Relaxed structures from a DFT study of In on Ge's site at the 30° Shockley partial in Ge (Fd-3m)

They can include metastable forms and reference structures, such as a clean host or a free molecule. Learned potentials proposed many of the starting structures, and made any amorphous part.

The defect in the dipole's cell (Ge575In, charge -1), relaxed in r2SCAN:
576
Lattice="21.4749 -19.7064 0.976 20.3655 19.7064 -0.8394 0 0 16.0607" pbc="T T T"
Ge 12.514 9.422 -0.337
Ge 28.77 10.257 -0.282
Ge 17.226 6.143 -0.163
Ge 26.496 6.961 -0.19
Ge 26.472 9.411 -0.198
Ge 14.857 10.228 -0.212
Ge 14.885 12.695 -0.187
Ge 21.943 2.859 -0.052
Ge 17.28 3.685 -0.095
Ge 24.247 3.683 -0.08
Ge 24.19 6.138 -0.136
Ge 19.548 6.957 -0.135
Ge 19.527 9.416 -0.15
Ge 21.846 10.233 -0.146
Ge 21.853 12.692 -0.116
Ge 17.223 13.515 -0.123
Ge 24.168 13.513 -0.143
Ge 24.206 15.97 -0.077
Ge 17.286 15.977 -0.047
Ge 19.627 16.807 -0.02
Ge 19.745 -0.417 0.086
Ge 15.199 0.404 0.072
Ge 22.043 0.403 0.063
Ge 12.935 -0.43 0.152
Ge 12.97 -2.901 0.286
Ge 26.882 -2.868 0.268
Ge 29.324 -6.955 0.427
Ge 10.747 -6.302 0.459
Ge 31.66 -6.096 0.532
Ge 10.741 -3.896 0.458
Ge 31.651 -3.604 0.463
Ge 8.408 -7.02 0.583
Ge 6.142 -2.893 0.701
Ge 34.028 -2.835 0.868
Ge 6.207 -0.408 0.876
Ge 3.951 0.428 0.975
Ge 41.322 -0.429 1.119
Ge 39.046 0.415 1.179
Ge 4.233 2.887 1.202
Ge 34.262 -0.38 1.317
Ge 6.602 3.687 1.282
Ge 6.648 6.154 1.369
Ge 34.564 3.761 1.484
Ge 34.581 6.202 1.533
Ge 8.997 6.939 1.581
Ge 11.347 10.268 1.643
Ge 32.25 3.013 1.71
Ge 13.713 6.136 1.747
Ge 29.945 7.041 1.686
Ge 29.934 9.471 1.706
Ge 9.602 -0.653 1.791
Ge 11.435 2.81 1.753
Ge 13.755 3.67 1.832
Ge 27.662 6.158 1.81
Ge 16.043 6.954 1.829
Ge 16.032 9.416 1.808
Ge 25.314 10.227 1.819
Ge 25.313 12.677 1.845
Ge 18.459 2.861 1.938
Ge 25.414 2.867 1.932
Ge 20.771 3.679 1.943
Ge 27.709 3.701 1.862
Ge 20.714 6.136 1.883
Ge 23.026 6.954 1.872
Ge 23.002 9.409 1.858
Ge 18.36 10.234 1.855
Ge 18.377 12.696 1.886
Ge 20.704 13.516 1.903
Ge 30.078 -0.392 2.025
Ge 25.524 0.408 2.035
Ge 20.758 15.974 1.978
Ge 23.08 16.805 1.958
Ge 16.285 -0.42 2.133
Ge 23.233 -0.418 2.071
Ge 11.75 0.383 2.132
Ge 18.584 0.407 2.09
Ge 18.768 -16.817 2.19
Ge 21.089 -15.985 2.171
Ge 21.139 -13.527 2.247
Ge 21.065 -3.692 2.211
Ge 16.421 -2.875 2.225
Ge 23.375 -2.874 2.216
Ge 16.522 -12.69 2.302
Ge 23.465 -12.708 2.263
Ge 16.523 -10.239 2.331
Ge 23.48 -10.247 2.296
Ge 18.834 -9.421 2.292
Ge 25.809 -9.433 2.344
Ge 18.81 -6.967 2.279
Ge 25.797 -6.969 2.323
Ge 14.172 -6.163 2.346
Ge 21.122 -6.149 2.269
Ge 14.128 -3.71 2.292
Ge 28.081 -3.679 2.321
Ge 32.234 0.65 2.336
Ge 28.126 -6.146 2.406
Ge 9.582 -3.009 2.432
Ge 30.403 -2.82 2.402
Ge 30.493 -10.281 2.512
Ge 11.893 -9.456 2.457
Ge 11.88 -7.018 2.481
Ge 32.842 -6.953 2.573
Ge 7.254 -6.214 2.61
Ge 7.277 -3.776 2.654
Ge 35.192 -6.165 2.779
Ge 7.583 0.376 2.8
Ge 35.233 -3.695 2.858
Ge 37.607 -2.896 2.941
Ge 2.848 -0.428 2.98
Ge 0.57 0.415 3.04
Ge 37.899 -0.436 3.163
Ge 35.636 0.397 3.248
Ge 7.802 2.824 3.271
Ge 35.696 2.883 3.441
Ge 10.177 6.08 3.625
Ge 33.428 7.008 3.563
Ge 10.173 3.584 3.686
Ge 31.1 3.888 3.692
Ge 31.087 6.296 3.692
Ge 12.512 6.937 3.727
Ge 12.516 9.421 3.68
Ge 28.781 10.254 3.739
Ge 26.501 6.97 3.825
Ge 26.475 9.421 3.818
Ge 14.854 10.239 3.8
Ge 14.873 12.711 3.826
Ge 14.95 2.854 3.885
Ge 28.869 2.892 3.868
Ge 17.273 3.676 3.924
Ge 24.25 3.685 3.935
Ge 17.22 6.135 3.854
Ge 24.196 6.141 3.879
Ge 19.542 6.954 3.882
Ge 19.526 9.413 3.865
Ge 21.846 10.233 3.869
Ge 21.861 12.692 3.898
Ge 17.215 13.517 3.896
Ge 24.18 13.513 3.871
Ge 24.229 15.972 3.935
Ge 28.907 0.419 4.011
Ge 21.947 2.862 3.962
Ge 17.268 15.979 3.976
Ge 19.607 16.807 3.998
Ge 19.783 -0.415 4.091
Ge 26.637 -0.412 4.084
Ge 15.072 0.402 4.121
Ge 22.076 0.406 4.071
Ge 22.224 -16.817 4.17
Ge 17.634 -15.983 4.222
Ge 24.562 -15.986 4.195
Ge 17.592 -3.697 4.233
Ge 24.559 -3.695 4.247
Ge 19.893 -2.871 4.206
Ge 12.766 -0.455 4.232
Ge 17.668 -13.525 4.291
Ge 24.621 -13.525 4.274
Ge 19.984 -12.703 4.264
Ge 26.96 -12.714 4.341
Ge 19.992 -10.245 4.296
Ge 15.365 -9.423 4.349
Ge 22.312 -9.427 4.3
Ge 15.343 -6.973 4.341
Ge 22.291 -6.969 4.286
Ge 17.648 -6.151 4.288
Ge 24.613 -6.154 4.315
Ge 12.971 -2.902 4.309
Ge 26.874 -2.862 4.289
Ge 13.066 -10.266 4.431
Ge 26.986 -10.244 4.366
Ge 29.334 -6.947 4.441
Ge 29.326 -9.431 4.489
Ge 10.698 -6.17 4.485
Ge 31.674 -6.092 4.54
Ge 10.683 -3.708 4.492
Ge 31.685 -3.598 4.477
Ge 8.401 -7.009 4.604
Ge 6.187 -2.923 4.707
Ge 6.41 -0.457 4.824
Ge 34.078 -2.855 4.87
Ge 4.113 0.408 4.94
Ge 32.312 0.641 4.914
Ge 34.456 -0.419 5.234
Ge 41.239 -0.426 5.163
Ge 38.954 0.413 5.232
Ge 4.257 2.878 5.206
Ge 6.618 3.68 5.277
Ge 6.659 6.15 5.373
Ge 34.586 3.773 5.475
Ge 34.589 6.21 5.547
Ge 32.288 2.994 5.6
Ge 9.004 6.94 5.59
Ge 29.948 7.027 5.736
Ge 29.937 9.461 5.736
Ge 11.347 10.272 5.657
Ge 11.404 2.792 5.784
Ge 13.702 6.123 5.768
Ge 27.659 6.158 5.828
Ge 16.035 6.947 5.843
Ge 16.029 9.411 5.817
Ge 25.311 10.224 5.837
Ge 30.269 -0.36 5.938
Ge 13.738 3.652 5.853
Ge 27.705 3.703 5.874
Ge 20.715 6.137 5.897
Ge 23.027 6.954 5.885
Ge 23 9.408 5.874
Ge 18.359 10.23 5.868
Ge 18.38 12.692 5.897
Ge 25.307 12.674 5.868
Ge 20.707 13.515 5.913
Ge 18.463 2.862 5.952
Ge 25.412 2.868 5.951
Ge 20.773 3.681 5.958
Ge 20.763 15.975 5.983
Ge 23.089 16.808 5.961
Ge 16.32 -0.422 6.1
Ge 23.216 -0.418 6.107
Ge 18.607 0.408 6.075
Ge 25.504 0.411 6.083
Ge 18.754 -16.818 6.213
Ge 21.079 -15.985 6.192
Ge 21.064 -3.692 6.227
Ge 16.424 -2.877 6.232
Ge 23.374 -2.873 6.233
Ge 21.133 -13.526 6.265
Ge 16.529 -12.686 6.313
Ge 23.459 -12.702 6.282
Ge 16.524 -10.236 6.346
Ge 23.481 -10.24 6.311
Ge 18.835 -9.419 6.309
Ge 18.809 -6.965 6.299
Ge 25.807 -6.958 6.338
Ge 21.122 -6.148 6.287
Ge 14.133 -3.715 6.313
Ge 28.105 -3.657 6.333
Ge 11.575 0.357 6.257
Ge 11.894 -9.464 6.443
Ge 25.812 -9.424 6.361
Ge 11.884 -7.028 6.442
Ge 14.176 -6.168 6.354
Ge 28.14 -6.13 6.417
Ge 30.441 -2.798 6.405
Ge 30.495 -10.28 6.526
Ge 32.838 -6.947 6.594
Ge 7.244 -6.214 6.636
Ge 9.549 -2.997 6.583
Ge 7.253 -3.78 6.705
Ge 35.186 -6.161 6.804
Ge 35.227 -3.691 6.898
Ge 2.911 -0.424 6.929
Ge 7.396 0.414 6.927
Ge 37.59 -2.888 6.97
Ge 0.627 0.416 6.998
Ge 37.766 -0.418 7.222
Ge 9.531 -0.646 7.26
Ge 35.469 0.44 7.328
Ge 7.766 2.847 7.305
Ge 35.657 2.91 7.47
Ge 10.168 6.085 7.644
Ge 33.429 7.01 7.58
Ge 10.155 3.591 7.708
Ge 31.157 3.715 7.69
Ge 31.13 6.173 7.691
Ge 12.506 6.94 7.743
Ge 12.514 9.424 7.695
Ge 28.768 10.261 7.748
Ge 26.495 6.959 7.844
Ge 26.472 9.41 7.833
Ge 14.857 10.229 7.811
Ge 14.883 12.696 7.833
Ge 14.965 2.853 7.897
Ge 28.872 2.892 7.875
Ge 17.279 3.686 7.937
Ge 17.225 6.144 7.868
Ge 24.189 6.138 7.895
Ge 19.547 6.958 7.897
Ge 19.525 9.416 7.882
Ge 21.845 10.234 7.886
Ge 21.852 12.693 7.916
Ge 17.221 13.515 7.904
Ge 24.167 13.514 7.889
Ge 29.06 0.441 7.961
Ge 21.944 2.859 7.978
Ge 24.248 3.684 7.953
Ge 17.283 15.977 7.983
Ge 24.205 15.971 7.955
Ge 19.624 16.808 8.006
Ge 19.741 -0.418 8.116
Ge 26.753 -0.406 8.057
Ge 15.198 0.404 8.104
Ge 22.038 0.403 8.093
Ge 22.235 -16.817 8.178
Ge 17.614 -15.985 8.243
Ge 24.573 -15.989 8.198
Ge 17.585 -3.694 8.25
Ge 19.887 -2.872 8.222
Ge 12.934 -0.429 8.184
Ge 17.659 -13.526 8.31
Ge 24.626 -13.527 8.282
Ge 19.978 -12.705 8.281
Ge 19.993 -10.245 8.311
Ge 22.313 -9.425 8.316
Ge 22.298 -6.966 8.3
Ge 17.638 -6.15 8.305
Ge 24.621 -6.148 8.328
Ge 24.569 -3.687 8.259
Ge 12.969 -2.9 8.317
Ge 26.89 -2.859 8.301
Ge 26.967 -12.722 8.35
Ge 13.049 -10.249 8.447
Ge 26.988 -10.25 8.379
Ge 15.359 -9.429 8.365
Ge 15.332 -6.979 8.359
Ge 29.325 -9.431 8.503
Ge 29.33 -6.946 8.458
Ge 10.746 -6.302 8.49
Ge 10.741 -3.895 8.489
Ge 31.671 -3.59 8.504
Ge 8.407 -7.016 8.613
Ge 31.665 -6.087 8.56
Ge 6.141 -2.891 8.733
Ge 34.048 -2.834 8.901
Ge 6.205 -0.407 8.909
Ge 3.949 0.429 9.006
Ge 41.315 -0.426 9.13
Ge 39.037 0.416 9.184
Ge 4.232 2.887 9.232
Ge 34.274 -0.382 9.324
Ge 6.602 3.687 9.312
Ge 6.648 6.154 9.398
Ge 34.556 3.76 9.522
Ge 34.581 6.199 9.568
Ge 8.997 6.94 9.61
Ge 32.253 2.985 9.732
Ge 29.954 7.024 9.697
Ge 29.939 9.459 9.722
Ge 11.346 10.273 9.673
Ge 9.601 -0.653 9.825
Ge 11.435 2.81 9.784
Ge 13.712 6.137 9.778
Ge 27.67 6.148 9.838
Ge 16.029 9.421 9.837
Ge 13.755 3.671 9.863
Ge 27.724 3.69 9.903
Ge 20.714 6.136 9.914
Ge 16.042 6.958 9.859
Ge 23.027 6.954 9.904
Ge 23.002 9.409 9.889
Ge 18.359 10.236 9.885
Ge 25.314 10.227 9.85
Ge 18.373 12.698 9.917
Ge 25.313 12.677 9.875
Ge 20.7 13.518 9.934
Ge 30.114 -0.376 10.042
Ge 25.544 0.407 10.049
Ge 18.46 2.861 9.969
Ge 25.425 2.864 9.959
Ge 20.772 3.679 9.974
Ge 20.753 15.977 10.008
Ge 23.076 16.807 9.988
Ge 23.247 -0.418 10.089
Ge 18.585 0.407 10.122
Ge 18.762 -16.816 10.223
Ge 21.084 -15.986 10.201
Ge 21.067 -3.691 10.239
Ge 23.379 -2.873 10.244
Ge 16.286 -0.42 10.165
Ge 11.749 0.383 10.164
Ge 21.138 -13.527 10.276
Ge 16.521 -12.69 10.335
Ge 23.464 -12.708 10.293
Ge 23.481 -10.246 10.325
Ge 18.834 -9.421 10.322
Ge 18.811 -6.966 10.309
Ge 21.124 -6.148 10.298
Ge 14.129 -3.711 10.322
Ge 16.421 -2.876 10.255
Ge 32.28 0.632 10.33
Ge 16.523 -10.239 10.361
Ge 25.81 -9.431 10.374
Ge 25.801 -6.966 10.354
Ge 14.172 -6.165 10.376
Ge 28.129 -6.14 10.437
Ge 28.092 -3.672 10.353
Ge 30.412 -2.805 10.435
Ge 30.493 -10.28 10.541
Ge 11.895 -9.459 10.486
Ge 11.881 -7.021 10.51
Ge 9.582 -3.01 10.464
Ge 32.839 -6.946 10.608
Ge 7.253 -6.214 10.642
Ge 7.276 -3.776 10.685
Ge 35.196 -6.177 10.803
Ge 7.58 0.376 10.832
Ge 35.247 -3.717 10.884
Ge 37.61 -2.891 10.972
Ge 2.835 -0.426 11.007
Ge 0.552 0.415 11.066
Ge 37.915 -0.431 11.174
Ge 35.66 0.386 11.262
Ge 7.801 2.824 11.301
Ge 35.677 2.876 11.487
Ge 33.426 7.009 11.597
Ge 10.172 3.584 11.716
Ge 31.116 3.886 11.729
Ge 10.176 6.081 11.655
Ge 31.085 6.289 11.708
Ge 12.515 9.424 11.71
Ge 12.511 6.939 11.757
Ge 26.478 9.416 11.846
Ge 14.853 10.24 11.832
Ge 28.787 10.241 11.763
Ge 14.95 2.854 11.915
Ge 28.89 2.871 11.907
Ge 17.219 6.137 11.884
Ge 24.202 6.137 11.907
Ge 19.542 6.955 11.912
Ge 26.508 6.965 11.853
Ge 19.525 9.414 11.895
Ge 21.846 10.234 11.9
Ge 14.871 12.711 11.861
Ge 21.859 12.694 11.928
Ge 17.212 13.519 11.928
Ge 24.178 13.514 11.9
Ge 21.953 2.861 11.991
Ge 17.273 3.678 11.954
Ge 24.257 3.681 11.964
Ge 17.265 15.982 12.009
Ge 24.226 15.974 11.964
Ge 19.604 16.809 12.03
Ge 19.793 -0.414 12.118
Ge 26.647 -0.412 12.101
Ge 22.091 0.406 12.095
Ge 28.923 0.392 12.059
Ge 22.219 -16.818 12.2
Ge 24.558 -15.988 12.224
Ge 19.897 -2.87 12.235
Ge 15.074 0.401 12.152
Ge 17.617 -15.986 12.256
Ge 17.668 -13.527 12.322
Ge 24.618 -13.527 12.304
Ge 19.983 -12.705 12.293
Ge 19.991 -10.246 12.325
Ge 22.31 -9.429 12.329
Ge 22.291 -6.97 12.314
Ge 24.611 -6.157 12.344
Ge 17.65 -6.149 12.318
Ge 17.595 -3.695 12.262
Ge 24.56 -3.697 12.275
Ge 12.971 -2.903 12.339
Ge 26.873 -2.865 12.32
Ge 12.767 -0.456 12.262
Ge 26.959 -12.715 12.371
Ge 26.985 -10.246 12.397
Ge 15.366 -9.421 12.379
Ge 15.345 -6.972 12.371
Ge 13.067 -10.267 12.46
Ge 29.325 -9.43 12.518
Ge 29.335 -6.946 12.473
Ge 10.699 -6.173 12.514
Ge 10.683 -3.711 12.521
Ge 31.692 -3.575 12.521
Ge 8.405 -7.019 12.631
Ge 31.671 -6.075 12.573
Ge 6.185 -2.923 12.738
Ge 34.12 -2.887 12.903
Ge 6.402 -0.457 12.854
Ge 4.102 0.408 12.97
In 32.339 0.589 13.036
Ge 41.23 -0.424 13.198
Ge 4.255 2.877 13.236
Ge 34.609 -0.505 13.266
Ge 38.942 0.409 13.267
Ge 6.616 3.679 13.307
Ge 6.657 6.149 13.403
Ge 34.572 3.808 13.514
Ge 34.608 6.234 13.579
Ge 9.002 6.939 13.62
Ge 32.278 3.071 13.684
Ge 11.345 10.273 13.688
Ge 11.404 2.792 13.813
Ge 13.702 6.124 13.797
Ge 29.954 7.019 13.763
Ge 29.94 9.454 13.765
Ge 13.738 3.652 13.883
Ge 27.711 3.699 13.899
Ge 20.717 6.136 13.925
Ge 27.663 6.154 13.858
Ge 16.035 6.949 13.874
Ge 23.03 6.953 13.913
Ge 16.028 9.414 13.85
Ge 23.002 9.407 13.902
Ge 18.359 10.231 13.899
Ge 25.313 10.223 13.865
Ge 18.379 12.693 13.928
Ge 25.307 12.673 13.896
Ge 20.706 13.516 13.944
Ge 18.465 2.862 13.98
Ge 25.417 2.865 13.982
Ge 20.776 3.68 13.985
Ge 20.762 15.976 14.014
Ge 23.088 16.808 13.993
Ge 16.325 -0.422 14.129
Ge 23.226 -0.417 14.137
Ge 30.189 -0.413 14.059
Ge 18.614 0.408 14.103
Ge 25.516 0.408 14.109
Ge 18.748 -16.822 14.243
Ge 21.073 -15.989 14.223
Ge 21.129 -13.531 14.295
Ge 16.541 -12.666 14.344
Ge 23.454 -12.709 14.312
Ge 23.473 -10.25 14.341
Ge 18.842 -9.41 14.339
Ge 18.814 -6.959 14.329
Ge 21.125 -6.144 14.316
Ge 14.135 -3.714 14.343
Ge 21.067 -3.689 14.257
Ge 16.426 -2.877 14.261
Ge 23.377 -2.872 14.262
Ge 11.575 0.357 14.286
Ge 16.534 -10.222 14.377
Ge 25.802 -9.44 14.391
Ge 25.791 -6.98 14.367
Ge 14.177 -6.168 14.384
Ge 28.116 -6.161 14.448
Ge 28.079 -3.702 14.363
Ge 30.388 -2.834 14.445
Ge 11.895 -9.465 14.472
Ge 11.886 -7.029 14.472
Ge 30.493 -10.281 14.555
Ge 32.834 -6.948 14.623
Ge 9.549 -2.999 14.612
Ge 7.246 -6.221 14.663
Ge 7.254 -3.785 14.733
Ge 35.185 -6.172 14.848
Ge 35.232 -3.707 14.941
Ge 37.589 -2.886 15.006
Ge 2.903 -0.424 14.963
Ge 0.618 0.415 15.035
Ge 7.395 0.414 14.956
Ge 9.531 -0.647 15.286
Ge 37.784 -0.42 15.288
Ge 7.765 2.847 15.335
Ge 35.492 0.429 15.369
Ge 35.654 2.907 15.487
Ge 33.428 7.017 15.609
Ge 10.154 3.591 15.738
Ge 31.139 3.76 15.737
Ge 10.167 6.085 15.674
Ge 31.12 6.203 15.75
Ge 12.506 6.939 15.773
Ge 14.965 2.853 15.926
Ge 28.868 2.892 15.91
Ge 29.008 0.435 16.015
Ge 26.721 -0.412 16.117
Ge 22.234 -16.818 16.207
Ge 24.572 -15.991 16.229
Ge 17.611 -15.988 16.273
Ge 17.66 -13.526 16.338
Ge 24.624 -13.53 16.312
Ge 19.978 -12.706 16.313
Ge 19.992 -10.246 16.342
Ge 22.312 -9.427 16.347
Ge 22.295 -6.968 16.331
Ge 17.639 -6.148 16.335
Ge 17.586 -3.692 16.28
Ge 24.562 -3.692 16.292
Ge 19.889 -2.872 16.252
Ge 26.965 -12.725 16.381
Ge 26.985 -10.254 16.41
Ge 15.36 -9.425 16.396
Ge 15.334 -6.976 16.39
Ge 24.616 -6.153 16.359
Ge 13.049 -10.244 16.479
Ge 29.322 -9.437 16.534
